Simulation summary

With r2SCAN ΔSCF on HSE06 geometries, we obtain for a Hf atom (bonded to 6 O at 1.92 to 2.28 Å; 2.9 Å from the defect's centre; 0.4 Å into the amorphous HfO2 from the interface) at interstitial H (charge +1; 2.1 Å into the amorphous SiO2 from the interface) in a stack of bilayer of a-HfO<sub>2</sub> on top of a-SiO<sub>2</sub> (remark: atoms' shifts narrowly missed their lab check; one small model of the interface; the frozen core made Hf's shifts 21% too large in test molecules) a change in the same atom's Hf 4f binding energy on introducing the defect of 0.69 eV.
Calculations on a Hf atom (bonded to 7 O at 2.03 to 2.25 Å; 2.1 Å into the amorphous HfO2 from the interface) in a stack of amorphous La2O3 on amorphous HfO2 with PBEsol ΔSCF on HSE06 geometries (remark: atoms' shifts narrowly missed their lab check; one small model of the interface; the frozen core made Hf's shifts 21% too large in test molecules) yield a ΔBE(Hf 4f) vs. the amorphous HfO<sub>2</sub> interior mean of 0.21 eV, an initial-state Hf 4f CLS (vs. a-HfO<sub>2</sub> interior average) of 0.26 eV and a core-hole screening contribution to the Hf 4f shift with respect to the average line in the interior of the amorphous HfO<sub>2</sub> of -0.05 eV.
With r2SCAN ΔSCF, we obtain for a vacancy of O next to interstitial H in HfZrO4 [Pc] (polar orthorhombic phase, Hf and Zr in alternate (001) planes, charge -1, on the O site with 2 Hf at 2.13 to 2.25 Å and 2 Zr at 2.13 to 2.26 Å, atom: Hf with 1 H at 1.98 Å and 6 O at 2.06 to 2.23 Å, 2.0 Å from the defect) (remark: such values missed their lab check, which had only other elements; the frozen core may make Hf's shifts 10 to 20% too large) a Hf 4f binding energy shift with respect to the pristine bulk of -0.69 eV, an initial-state Hf 4f binding-energy shift with respect to the pristine crystal of -0.36 eV and a ΔE<sub>B</sub>(Hf 4f) due to final-state effects (vs. the pristine host) of -0.33 eV.
Calculations on a Sn<sub>Hf</sub>-H<sub>i</sub> pair in m-hafnia (charge +1, atom: Hf with 7 O at 2.07 to 2.20 Å and 1 H at 2.39 Å, 2.4 Å from the defect) with r2SCAN ΔSCF (remark: such values missed their lab check, which had only other elements; the frozen core may make Hf's shifts 10 to 20% too large) yield a Hf 4f binding energy shift with respect to the pristine bulk of 0.36 eV, an initial-state Hf 4f binding-energy shift with respect to the pristine crystal of 0.36 eV and a ΔE<sub>B</sub>(Hf 4f) due to final-state effects (vs. the pristine host) of 0.00 eV.
With HSE06 ΔSCF, we obtain for a Hf atom (bonded to 7 O at 2.05 to 2.31 Å; 0.5 Å into the amorphous HfO2 from the interface) in a stack of bilayer of a-HfO<sub>2</sub> on top of a-InGaZn<sub>4</sub>O<sub>7</sub> (remark: atoms' shifts narrowly missed their lab check; one small model of the interface; the frozen core made Hf's shifts 21% too large in test molecules) a ΔBE(Hf 4f) vs. the amorphous HfO<sub>2</sub> interior mean of -0.27 eV.
Calculations on a Hf<sub>In</sub>-O<sub>i</sub> pair in IGZO [#10] (Ga and Zn ordered in rows, charge -1, on the O site with 1 Zn at 1.98 Å and 3 In at 2.15 to 2.17 Å and the In site with 6 O at 2.15 to 2.21 Å, atom: Hf with 7 O at 2.04 to 2.26 Å, part of the defect) with r2SCAN ΔSCF (remark: such values missed their lab check, which had only other elements; the frozen core may make Hf's shifts 10 to 20% too large) yield a Hf 4f BE shift referenced to the hafnium-on-gallium defect with charge +1 of -0.71 eV, a Hf 4f initial-state CLS vs. Hf_Ga (q = +1) of -0.60 eV and a final-state contribution to the Hf 4f core-level shift relative to Hf on the Ga site in charge state +1 of -0.11 eV.
With HSE06 ΔSCF, we obtain for a Hf atom (bonded to 7 O at 2.02 to 2.44 Å; 1.8 Å into the amorphous HfO2 from the SiO2/HfO2 interface nearest the channel's lower face) in a stack of Si(001)-supported HfO<sub>2</sub>/SiO<sub>2</sub> containing Al dopants (remark: atoms' shifts narrowly missed their lab check; one small model of the interface; a final state kept from drawing electrons into an empty level; the frozen core made Hf's shifts 21% too large in test molecules) a ΔBE(Hf 4f) vs. the amorphous HfO<sub>2</sub> interior mean of 0.40 eV.
With r2SCAN ΔSCF on HSE06 geometries, we obtain for a Hf atom (bonded to 7 O at 2.06 to 2.23 Å; 5.6 Å into the amorphous HfO2 from the interface) in a stack of Ge(001) with an overlayer of HfO<sub>2</sub> (remark: atoms' shifts narrowly missed their lab check; one small model of the interface; the frozen core made Hf's shifts 21% too large in test molecules) a ΔBE(Hf 4f) vs. the amorphous HfO<sub>2</sub> interior mean of 0.03 eV.
With r2SCAN ΔSCF, we obtain for a Hf atom (bonded to 6 O at 2.02 to 2.19 Å and 1 Mo at 3.65 Å; 2.0 Å from the defect's centre; 3.1 Å into the monoclinic HfO2(010) from the electrode's outer plane) at an O vacancy (1.9 Å into the monoclinic HfO2(010) from the electrode's outer plane) in a stack of Mo(110)/m-HfO<sub>2</sub>(010)/Mo(110) stack with 5.6 extra O atoms per nm² (remark: atoms' shifts narrowly missed their lab check; one small model of the interface; the frozen core made Hf's shifts 21% too large in test molecules) a change in the same atom's Hf 4f binding energy on introducing the defect of -0.13 eV.
Calculations on a Hf atom (bonded to 8 O at 2.03 to 2.81 Å; 3.0 Å into the amorphous HfO2 from the interface) in a stack of Si(001) with an overlayer of HfO<sub>2</sub> with r2SCAN ΔSCF on HSE06 geometries (remark: atoms' shifts narrowly missed their lab check; one small model of the interface; the frozen core made Hf's shifts 21% too large in test molecules) yield a ΔBE(Hf 4f) vs. the amorphous HfO<sub>2</sub> interior mean of -0.01 eV.
With r2SCAN ΔSCF on HSE06 geometries, we obtain for a Hf atom (bonded to 7 O at 2.06 to 2.46 Å; 2.0 Å from the defect's centre; 1.4 Å into the orthorhombic Hf0.5Zr0.5O2 from the interface) at an O vacancy (charge +2; 0.3 Å into the orthorhombic Hf0.5Zr0.5O2 from the interface) in a stack of o-Hf<sub>0.5</sub>Zr<sub>0.5</sub>O<sub>2</sub>(100) on a-SiO<sub>2</sub> (remark: atoms' shifts narrowly missed their lab check; one small model of the interface; the alloy is an ordered stand-in; includes a wider rearrangement of the stack; atoms move off their sites; the defect has rebonded away from its first site; the frozen core made Hf's shifts 21% too large in test molecules) a change in the same atom's Hf 4f binding energy on introducing the defect of 0.66 eV.
Calculations on a Hf atom (bonded to 7 O at 2.02 to 2.49 Å; 2.4 Å from the defect's centre; 3.0 Å into the amorphous HfO2 from the electrode's outer plane) at an O vacancy (2.0 Å into the amorphous HfO2 from the electrode's outer plane) in a stack of amorphous HfO<sub>2</sub> sandwiched between TaN(001) electrodes with 4.8 additional O atoms/nm² with r2SCAN ΔSCF (remark: atoms' shifts narrowly missed their lab check; one small model of the interface; the stack has a lower, rebuilt form; includes a wider rearrangement of the stack; atoms move off their sites; a lower structure may be missing; without the defect, a final state screened by an electron from the metal, up to 1 eV under the poorly screened one; a final state screened by an electron from the metal, up to 1 eV under the poorly screened one; the frozen core made Hf's shifts 21% too large in test molecules) yield a change in the same atom's Hf 4f binding energy on introducing the defect of 0.10 eV.
Calculations on a Hf atom (bonded to 6 O at 1.91 to 2.27 Å; 2.2 Å into the amorphous HfO2 from the interface) in a stack of amorphous HfO2 on amorphous Al2O3 with PBEsol ΔSCF on HSE06 geometries (remark: atoms' shifts narrowly missed their lab check; one small model of the interface; the frozen core made Hf's shifts 21% too large in test molecules) yield a ΔBE(Hf 4f) vs. the amorphous HfO<sub>2</sub> interior mean of -0.04 eV, an initial-state Hf 4f CLS (vs. a-HfO<sub>2</sub> interior average) of -0.16 eV and a core-hole screening contribution to the Hf 4f shift with respect to the average line in the interior of the amorphous HfO<sub>2</sub> of 0.12 eV.
With HSE06 ΔSCF, we obtain for a Hf atom (bonded to 6 O at 2.02 to 2.43 Å and 1 F at 2.09 Å; bonded to the added F; 0.7 Å into the amorphous HfO2 from the interface) at an O vacancy with added 2 F (charge 0; 0.8 Å into the amorphous In2O3 from the interface) in a stack of amorphous HfO2 on amorphous In2O3 (remark: atoms' shifts narrowly missed their lab check; one small model of the interface; the frozen core made Hf's shifts 21% too large in test molecules) a Hf 4f BE shift (reference: mean peak position inside the amorphous HfO<sub>2</sub>, defect absent) of 0.20 eV.
With HSE06 ΔSCF on HSE06+D3(BJ) geometries, we obtain for a Hf atom (bonded to 6 O at 2.02 to 2.46 Å; 2.1 Å from the defect's centre; 2.0 Å into the amorphous HfO2 from the interface) at an O dangling bond (backed by one Hf) (charge -1; 2.0 Å into the amorphous HfO2 from the interface) in a stack of a-HfO<sub>2</sub> on monolayer MoS<sub>2</sub> (remark: atoms' shifts narrowly missed their lab check; one small model of the interface; the frozen core made Hf's shifts 21% too large in test molecules) a Hf 4f BE shift (reference: mean peak position inside the amorphous HfO<sub>2</sub>, defect absent) of -0.42 eV.
With r2SCAN ΔSCF, we obtain for a Hf atom (bonded to 6 O at 1.95 to 2.74 Å and 1 F at 2.23 Å; bonded to the added F; 3.2 Å into the orthorhombic Hf0.5Zr0.5O2 from the electrode's outer plane that the polarization points away from) at F on O's site (1.9 Å into the orthorhombic Hf0.5Zr0.5O2 from the electrode's outer plane that the polarization points away from) in a stack of orthorhombic Hf<sub>0.5</sub>Zr<sub>0.5</sub>O<sub>2</sub> sandwiched between W(001) electrodes with 6.0 additional O atoms/nm² (remark: atoms' shifts narrowly missed their lab check; one small model of the interface; the stack has a lower, rebuilt form; the frozen core made Hf's shifts 21% too large in test molecules) a change in the same atom's Hf 4f binding energy on introducing the defect of 0.01 eV.
Calculations on a Hf atom (bonded to 6 O at 2.01 to 2.23 Å; 3.1 Å into the amorphous HfO2 from the electrode's outer plane) in a stack of amorphous HfO<sub>2</sub> MIM capacitor with Ru(0001) electrodes with r2SCAN ΔSCF (remark: atoms' shifts narrowly missed their lab check; one small model of the interface; the stack has a lower, rebuilt form; the shift's zero is unsure by a few tenths of an eV; the frozen core made Hf's shifts 21% too large in test molecules) yield a core-level shift (CLS) of Hf 4f from its mean binding energy in amorphous HfO<sub>2</sub> between 3 and 5.5 Å from the metal of -0.19 eV.
Calculations on a Hf atom (bonded to 1 H at 1.95 Å and 5 O at 2.04 to 2.17 Å; bonded to the added H; 3.0 Å into the orthorhombic Hf0.5Zr0.5O2 from the electrode's outer plane that the polarization points towards) at interstitial H (2.5 Å into the orthorhombic Hf0.5Zr0.5O2 from the electrode's outer plane that the polarization points towards) in a stack of o-phase Hf<sub>0.5</sub>Zr<sub>0.5</sub>O<sub>2</sub> MIM stack (TiN(111) electrodes, O excess of 5.6 atoms nm⁻²) with r2SCAN ΔSCF (remark: atoms' shifts narrowly missed their lab check; one small model of the interface; the oxide has a head-to-head domain wall; without the defect, a final state screened by an electron from the metal, up to 1 eV under the poorly screened one; a final state screened by an electron from the metal, up to 1 eV under the poorly screened one; the frozen core made Hf's shifts 21% too large in test molecules) yield a change in the same atom's Hf 4f binding energy on introducing the defect of -0.16 eV.
With PBEsol ΔSCF on r2SCAN geometries, we obtain for a Hf atom (bonded to 6 O at 2.05 to 2.44 Å and 2 Pt at 2.99 to 3.43 Å; 3.0 Å into the amorphous HfO2 from the electrode's outer plane) in a stack of amorphous HfO<sub>2</sub> MIM capacitor with Pt(111) electrodes (remark: atoms' shifts narrowly missed their lab check; one small model of the interface; the stack has a lower, rebuilt form; the shift's zero is unsure by a few tenths of an eV; the frozen core made Hf's shifts 21% too large in test molecules) a core-level shift (CLS) of Hf 4f from its mean binding energy in amorphous HfO<sub>2</sub> between 3 and 5.5 Å from the metal of -0.02 eV, a Hf 4f core-level shift in the initial-state approximation with respect to the mean line in the amorphous HfO<sub>2</sub> between 3 and 5.5 Å from the metal of 0.27 eV and a final-state (relaxation) component of the Hf 4f chemical shift referenced to the mean peak position in amorphous HfO<sub>2</sub> at 3 to 5.5 Å from the metal of -0.29 eV.
Calculations on a Hf atom (bonded to 7 O at 2.01 to 2.23 Å; 3.4 Å from the defect's centre; 3.7 Å into the monoclinic HfO2(010) from the electrode's outer plane) at La on Hf's site (3.0 Å into the monoclinic HfO2(010) from the electrode's outer plane) in a stack of monoclinic HfO2(010) between TiN(001) electrodes with 7.5 more O per nm² with r2SCAN ΔSCF (remark: atoms' shifts narrowly missed their lab check; one small model of the interface; includes a wider rearrangement of the stack; the shift's zero is unsure by a few tenths of an eV; the frozen core made Hf's shifts 21% too large in test molecules) yield a Hf 4f XPS chemical shift relative to the average binding energy 3–5.5 Å from the metal electrode in defect-free monoclinic HfO<sub>2</sub>(010) of -0.82 eV.
Calculations on a Hf atom (bonded to 7 O at 2.06 to 2.27 Å; 5.2 Å into the amorphous HfO2 from the interface) in a stack of HfO<sub>2</sub> film on the GaAs(110) substrate with PBEsol ΔSCF on HSE06 geometries (remark: atoms' shifts narrowly missed their lab check; one small model of the interface; a final state kept from drawing electrons into an empty level; the frozen core made Hf's shifts 21% too large in test molecules) yield a ΔBE(Hf 4f) vs. the amorphous HfO<sub>2</sub> interior mean of 0.15 eV, an initial-state Hf 4f CLS (vs. a-HfO<sub>2</sub> interior average) of 0.16 eV and a core-hole screening contribution to the Hf 4f shift with respect to the average line in the interior of the amorphous HfO<sub>2</sub> of -0.01 eV.
Calculations on a Hf<sub>Al</sub>-H<sub>i</sub> pair in α-aluminum oxide [#167] (charge 0, atom: Hf with 1 H at 1.73 Å and 6 O at 2.01 to 2.18 Å, part of the defect) with r2SCAN ΔSCF (remark: such values missed their lab check, which had only other elements; the frozen core may make Hf's shifts 10 to 20% too large) yield a Hf 4f BE shift referenced to the hafnium-on-aluminum defect with charge +1 of -1.58 eV, a Hf 4f initial-state CLS vs. Hf_Al (q = +1) of -1.40 eV and a final-state contribution to the Hf 4f core-level shift relative to Hf on the Al site in charge state +1 of -0.18 eV.